First-principles data

crystal, symmetry, theory, result
Na5TlSe4, "P21/m, No. 11", r2SCAN+rVV10, calculated direct band gap with SOC 1.28 eV
Ag2CrTi2S6, "C2/m, No. 12", r2SCAN, Ag 4d electron count per atom (filled states) 9.8; centre of gravity of the occupied Ag 4d states with respect to the top of the valence band -3.98 eV; Cr 3d electron count per atom (filled states) 4.7; centre of gravity of the occupied Cr 3d states with respect to the top of the valence band -2.78 eV; Ti 3d electron count per atom (filled states) 2.6; centre of gravity of the occupied Ti 3d states with respect to the top of the valence band -3.13 eV
Ti7Nb3Ga3Sb3, "P-62m, No. 189", r2SCAN, EFG V_zz (Nb) -5.50 ×10²¹ V/m²; η_Q(Nb) 0.10; magnitude of the Nb quadrupole coupling constant 42.5 MHz; highest Nb NQR frequency 7.08 MHz; EFG V_zz (Ga) 9.85 ×10²¹ V/m²; η_Q(Ga) 0.46
Mg2NiAu, "P4/mmm, No. 123", r2SCAN, DOS at the Fermi level (SOC included) 0.38 per eV per atom
Ca3BCNCl2, Pnma, HSE06, calculated E_gap 3.08 eV
La2Cu2Zn, "C2/c, No. 15", r2SCAN, volume-specific absorption cross-section σ_abs/V of a small sphere in H₂O (400–700 nm) 23 μm²/μm³; volume-specific absorption cross-section σ_abs/V of a small sphere in H₂O (700–1350 nm) 3.7 μm²/μm³
V2MoAl, "P4/mmm, No. 123", r2SCAN with spin–orbit coupling, m_orb(V) for M ∥ c -0.025 Bohr magnetons; m_orb(V) for M ∥ a -0.019 Bohr magnetons
Eu3CdO, "Pm-3m, No. 221", r2SCAN+rVV10, unscreened free-electron (Drude) plasma energy 2.92 eV; first (lowest) plasmon energy 8.08 eV; solar absorptance of an opaque sample 52 %; visible transmittance T_vis at a film thickness of 10 nm 42 %; ⟨ε_2^inter⟩ (800–2500 nm) 21